DFT results

AlSiS3 (No. 162) by PET-OMat-S+D3(BJ) (machine-learned potential) => formation energy -0.91 eV per atom
SrCaNCl (No. 160) by HISS => calculated band-gap energy 3.60 eV
CrVO4-type GaPO4 (Cmcm) by PBEsol => elastic Debye temperature θD 627.4 K
ZrNi2Cu3 (No. 191) by r2SCAN => intrinsic resistivity at 300 K 13.7 μΩ·cm
KB3S5 (No. 1) by r2SCAN => volume 20.9 Å3/atom
Ca3AuAl3Ge2 (P-62m) by WC => near-Fermi-level density of states (DOS, window half-width ≈ 0.2 eV) 0.176 states/eV per atom
HgBi2F8 (C2/m) by r2SCAN+rVV10 => calculated minimum direct band gap 3.952 eV
Ti3Mo2Ge3C8 (No. 156) by PBEsol => minimum optical phonon frequency ω_min at the Γ point (imaginary modes negative) 32.27 cm-1
Bi3SbSe6 (No. 160) by r2SCAN+D3(BJ) => formation energy -0.39 eV per atom
γ-Ge3N4 (No. 227), +1% axial strain in the [001] direction by r2SCAN => calculated minimum direct band gap 2.615 eV
CdAu2Al (P4/mmm) by PBEsol => intrinsic resistivity at 300 K 10.6 μΩ·cm
HfTe2 (No. 186), at 3 GPa by LDA+SOC => near-Fermi-level density of states (DOS, window half-width ≈ 0.2 eV) 0.333 states/eV per atom